Calculated properties

Formula  Symmetry  Method  Remark  Result
Sr3Co2RhIr3Ge6  F222  MACE-MPA-0 (machine-learned potential)  -  Hill-averaged shear modulus GH 45.56 GPa; polycrystalline Young's modulus (Hill) 114.0 GPa; highest Γ-point phonon frequency of the simulation cell 224.0 cm⁻¹; alloy formation enthalpy from the I4̄m2 parent compounds SrRhIrGe₂ and SrCoIrGe₂ -2.786 meV/atom; ν_VRH 0.251; longitudinal sound speed in the polycrystalline material 3.983 km/s
WNiIrCo  Ama2  MACE-MPA-0 (machine-learned potential)  -  Hill-averaged shear modulus GH 132.6 GPa; polycrystalline Young's modulus (Hill) 346.7 GPa; highest Γ-point phonon frequency of the simulation cell 238.8 cm⁻¹; alloy formation enthalpy from the Ama2 parent compounds WIr₂Co and WNi₂Co 7.249 meV/atom; ν_VRH 0.308; longitudinal sound speed in the polycrystalline material 5.478 km/s
Ti₄Ni₂Al₅  P2/m  MACE-MPA-0 (machine-learned potential)  doubtful: it relaxed to a cell whose proportions differ from the given one's by over 8%  Hill-averaged shear modulus GH 54.08 GPa; polycrystalline Young's modulus (Hill) 139.9 GPa; highest Γ-point phonon frequency of the simulation cell 357.2 cm⁻¹; ν_VRH 0.294; longitudinal sound speed in the polycrystalline material 6.472 km/s; transverse sound velocity vt of the polycrystalline aggregate 3.498 km/s
Au₁₃Cu₂  P1̄  EAM (force field)  -  Hill-averaged shear modulus GH 18.75 GPa; polycrystalline Young's modulus (Hill) 54.39 GPa; ν_VRH 0.451; longitudinal sound speed in the polycrystalline material 3.352 km/s; transverse sound velocity vt of the polycrystalline aggregate 1.004 km/s; Debye temperature ΘD from the average sound velocity 135.2 K
NiAl₂Ru₂  P4/m  PET-OMat-S (machine-learned potential)  -  Hill-averaged shear modulus GH 96.42 GPa; polycrystalline Young's modulus (Hill) 247.7 GPa; elastic constant C11 314.2 GPa; elastic constant C12 110.4 GPa; elastic constant C13 152.7 GPa; elastic constant C33 263.6 GPa
In₅N₂P₂Sb  I4̄m2  DFT-PBEsol  -  Hill-averaged shear modulus GH 25.78 GPa; polycrystalline Young's modulus (Hill) 69.44 GPa; elastic constant C11 120.6 GPa; elastic constant C12 46.11 GPa; elastic constant C13 60.93 GPa; elastic constant C33 102.2 GPa
Nb₂VCr  Cmmm  MACE-MPA-0 (machine-learned potential)  -  Hill-averaged shear modulus GH 28.16 GPa; polycrystalline Young's modulus (Hill) 80.60 GPa; elastic constant C11 329.9 GPa; elastic constant C12 128.1 GPa; elastic constant C13 132.0 GPa; elastic constant C33 312.5 GPa
BaCaZn  P4/mmm  SevenNet-0 (machine-learned potential)  -  Hill-averaged shear modulus GH 8.08 GPa; polycrystalline Young's modulus (Hill) 21.09 GPa; elastic constant C11 31.04 GPa; elastic constant C12 8.60 GPa; elastic constant C13 12.06 GPa; elastic constant C33 35.28 GPa
LaPtPd₄  Cmmm  MACE-MPA-0 (machine-learned potential)  -  Hill-averaged shear modulus GH 49.47 GPa; polycrystalline Young's modulus (Hill) 131.2 GPa; ν_VRH 0.327; longitudinal sound speed in the polycrystalline material 4.180 km/s; transverse sound velocity vt of the polycrystalline aggregate 2.121 km/s; Debye temperature ΘD from the average sound velocity 264.7 K
Pd₄Au₃Sn₂  C2/m  PET-OMAD-S (machine-learned potential)  -  Hill-averaged shear modulus GH 25.20 GPa; polycrystalline Young's modulus (Hill) 71.65 GPa; ν_VRH 0.421; longitudinal sound speed in the polycrystalline material 3.642 km/s; transverse sound velocity vt of the polycrystalline aggregate 1.342 km/s; Debye temperature ΘD from the average sound velocity 178.1 K
CdZnPbGeAs₄  I4̄  PET-OMAD-S (machine-learned potential)  -  Hill-averaged shear modulus GH 23.88 GPa; polycrystalline Young's modulus (Hill) 62.58 GPa; elastic constant C11 74.96 GPa; elastic constant C12 45.46 GPa; elastic constant C13 43.77 GPa; elastic constant C33 78.71 GPa
Nb4SnSe8  F-43m  PET-OMAD-S (machine-learned potential)  -  Hill-averaged shear modulus GH 18.57 GPa; polycrystalline Young's modulus (Hill) 50.71 GPa; elastic constant C11 86.50 GPa; elastic constant C12 50.81 GPa; elastic constant C44 19.07 GPa; ν_VRH 0.365